Simulation summary

Crystal  Space group  Case  Functional  Electron affinity [eV]  expt.
BN  P6̄m2, no. 187  2D sheet, 1 layer thick  r²SCAN  0.80  BN (cubic, F-43m): electron affinity = -0.3 eV
(112̄0)-oriented Ga₂AsSb surface  P3m1, no. 156  6.3 Å slab  PBE  4.47  -
anhydrite II (CaSO₄)  -  (100) slab, 10.5 Å slab  PBEsol  1.76  -
(112̄0)-oriented 2H-LiNbS₂ surface  -  6.7 Å slab  HSE06@PBE  3.48  -
As2Se3  R-3m  sheet, 3 layers  LDA  5.06  -
(110)-oriented tetragonal SiS₂ surface  -  13.3 Å slab  PBE  4.29  -
PbCdSeTe  R3m  (11-20) surface, 4.4 Å film  WC  3.30  -
(112̄0)-oriented Al₂GaP₂As surface  P3m1, no. 156  3.9 Å slab  HSE06@PBE  3.44  -